Computed values

| compound | space group | theory | E_form [eV per atom] |
|---|---|---|---|
| C32H28F6N8O4Zn | No. 2 | r²SCAN+rVV10 | -0.32 |
| Y4ScPd5 | No. 123 | DFT (r2SCAN) | -0.88 |
| Y4Au3Zn | No. 25 | DFT (r2SCAN) | -0.80 |
| Ni3Pd3Pt | R-3 | DFT (r2SCAN) | -0.02 |